[HISS] Ti2VC3 (space group Immm): elastic-constant Debye temperature TD = 1033 K
[PBEsol] LiCd2AlSe4 (space group I-4): elastic-constant Debye temperature TD = 212.8 K
[PBEsol] Y2Sc3In2N7 (space group R3m): elastic-constant Debye temperature TD = 614.8 K
[PBEsol] Sc3As2Se (space group Immm): elastic-constant Debye temperature TD = 421.2 K